Calculated properties

Compound  Space group  Method  Luminous transmittance of a 10 nm thick film [%]
MgK2Br6  C2/m, #12  r2SCAN+rVV10  83
K3Po2S  P-62m  r2SCAN+rVV10  82
SnScO2  R-3m, #166  r2SCAN  67
LaAsS  I4/mmm, #139  r2SCAN  64
YTe5  Cmcm, #63  r2SCAN+rVV10  49
Cu2CaSrSi2  P-3m1, #164  r2SCAN  35
Pt3MgCa2  R-3m, #166  r2SCAN  40
CuSrP2  Cmcm, #63  r2SCAN  49